{"formula": "intermetallic TiVTa6", "sg": "P4/mmm, #123", "xc": "HISS+SOC", "density of states within about 0.2 eV of the Fermi level [states/eV per atom]": 1.148}
{"formula": "intermetallic La3AuCu2", "sg": "P4/mmm, #123", "xc": "HSE12", "calculated band gap [eV]": 0.00}
{"formula": "magnesium beryllium zinc telluride (MgBeZn2Te4)", "sg": "R3m, #160", "case": "under biaxial strain of -2.4% in the (10-10) plane", "xc": "MACE-MPA-0 (machine-learned potential)", "remark": "without LO-TO splitting", "top optical phonon [cm-1]": 490}
{"formula": "intermetallic MoPt2", "sg": "I4/mmm, #139", "xc": "PBEsol+DMFT", "largest lasting moment of a d shell in the paramagnet [μB]": 0.339, "largest instantaneous moment of a d shell [μB]": 1.825, "mass enhancement of the quasiparticles": 1.280}